Calculated properties

| crystal | space group | functional | atomic volume [Å³ per atom] |
|---|---|---|---|
| Ca2Pd3In | #166 | DFT-PBEsol | 19.7 |